First-principles data

When PtMoTa₂ [P4/mmm] is calculated with DFT-r2SCAN, the stiffness matrix element C11 is 354 GPa, the stiffness matrix element C12 is 179 GPa, the stiffness matrix element C13 is 220 GPa, the stiffness matrix element C33 is 330 GPa, the stiffness matrix element C44 is 97.6 GPa and the stiffness matrix element C66 is 97.8 GPa.
When CuPtSb [Cmce] is calculated with DFT-r2SCAN, the worst-axis ρ_0λ is 30.0 ×10⁻¹⁶ Ω m².
When MgVSn4 [I4/mcm] is calculated with DFT-r2SCAN, the incompressibility is 63 GPa.
When C₁₁H₈CdClN₃S [P1̄] is calculated with r²SCAN+rVV10, the hole effective mass m_h* at 3° from [100] is 2.9 m₀, the hole eff. mass (21° from [011̄]) is 8.1 m₀ and the hole effective mass at 15 degrees from the direction perpendicular to the ab plane is 26 m₀.
We ran DFT-r2SCAN on Ag₃Pt₉B₅ [P6̄2m] and found that its average QTAIM atomic volume of Pt is 16.4 Å^3, its average QTAIM atomic volume of Ag is 13.7 Å^3 and its average QTAIM atomic volume of B is 6.7 Å^3.
When Pd₃RhTi₄ [P4/mmm] is calculated with DFT-r2SCAN, the volume scaling exponent of the magnetic moment is 1.17 and the bulk modulus −V(∂P/∂V) is 172 GPa.
We ran DFT-r2SCAN on Ca3Pd4Zn4 [Immm] and found that its Drude plasma frequency is 4.53 eV, its square root of the mean-square Fermi velocity is 6.52 ×10⁵ m/s, its figure of merit ρ_0λ is 16.9 ×10⁻¹⁶ Ω m², its minimum plasma energy ħω_p is 3.92 eV, its ħω_p (max) is 4.95 eV and its resistivity scaling figure of merit ρλ for the best axis is 14.0 ×10⁻¹⁶ Ω m².
We ran DFT-r2SCAN on SnTi₉O₂₀ [C2/m] and found that its E(VB) − E(VB−1) is 0.50 eV.
When lanthanum tantalum oxynitride [P2₁/c] is calculated with DFT-r2SCAN, the first-neighbor distance r(Ta–N) is 1.98 Å, the first-neighbor distance r(Ta–O) is 2.13 Å, the first-neighbor distance r(La–O) is 2.44 Å and the first-neighbor distance r(La–N) is 2.49 Å.
We ran r²SCAN+U on V₂CaBa₂Si₄O₁₄ [P1] and found that its Curie–Weiss temperature is -76 K.
When Ca3In2Sn4 [C2/m] is calculated with DFT-r2SCAN, the indium 5s occupation number per atom is 1.2, the band center ε_5s − E_F of occupied In states is -5.95 eV, the indium 5p occupation number per atom is 2.2, the band center ε_5p − E_F of occupied In states is -3.64 eV, the tin 5s occupation number per atom is 1.5 and the band center ε_5s − E_F of occupied Sn states is -7.43 eV.
When maxwellite-type NaFeSO₄F is calculated with r²SCAN+U, the largest sphere-integrated spin magnetic moment is 3.40 μB and the E(best non-AM order) − E(best AM order) is -0.6 meV per magnetic atom.
We ran r²SCAN+rVV10 on TaBa₄P₄ [P4₂/nmc] and found that its spin contribution to the total magnetic moment with SOC is 0.93 μB per formula unit.
When Ni₄Ti₂ZrP₄ [Pm] is calculated with DFT-r2SCAN, the first-neighbor distance r(Ni–P) is 2.24 Å, the first-neighbor distance r(Ti–P) is 2.41 Å and the first-neighbor distance r(Zr–P) is 2.60 Å.
When Al₄Pd₈Ca [I4/mmm] is calculated with DFT-r2SCAN, the theoretical band gap E_g is 0.0 eV.
When (NH4)3KCu2Cl8·4H2O [P-4] is calculated with r²SCAN+U+rVV10, the avg. spin mag. moment per Cu (own + induced) is 1 μB.